Simulation summary

HfSiO4 (I41/amd), F on O's site next to a vacancy of O, charge -1; r2SCAN meta-GGA (remark: such values missed their lab check, which had only other elements; the frozen core may make Hf's shifts 10 to 20% too large); initial-state Hf 4f core-level shift ΔEB with respect to the perfect crystal for the atom at 1.8 Å from the defect centre -0.43 eV; initial-state Hf 4f core-level shift ΔEB with respect to the perfect crystal for the atom at 3.3 Å from the defect centre -0.20 eV; initial-state Hf 4f core-level shift ΔEB with respect to the perfect crystal for the atom at 3.4 Å from the defect centre -0.15 eV
monoclinic HfO₂ (P2₁/c, No. 14), N_{O}–Ti_{Hf} complex, charge +3, on the O site with 3 Hf at 2.04 to 2.14 Å; r2SCAN meta-GGA (remark: such values missed their lab check, which had only other elements); initial-state Hf 4f core-level shift ΔEB with respect to the perfect crystal for the atom at 2.9 Å from the defect centre 0.69 eV; initial-state Hf 4f core-level shift ΔEB with respect to the perfect crystal for the atom at 3.0 Å from the defect centre 0.71 eV; initial-state Hf 4f core-level shift ΔEB with respect to the perfect crystal for the atom at 3.3 Å from the defect centre 0.91 eV